Task: estimate the transition-state theory on optB88-vdW//r2SCAN+rVV10 result for the reaction HfCl4 → HfCl3* + Cl* at a full inhibitor layer of 1,3-diisopropylimidazol-2-ylidene (bound by IiPr → IiPr*; 1.3 per nm²), less one molecule per cell, on clean Cu(111) surface (1.48 nm² supercell, gas pressure 10 Pa) (remark: not checked against measurements; the product can fall back, so it assumes a further step that takes 1 s; with estimated vibrations).
Answer: log10(r$_{net}$ / s⁻¹) per site at 150 °C, competing reactions neglected -1.1, log10(r$_{net}$ / s⁻¹) per site at 250 °C, competing reactions neglected -2.1 and log10(r$_{net}$ / s⁻¹) per site at 350 °C, competing reactions neglected -3.6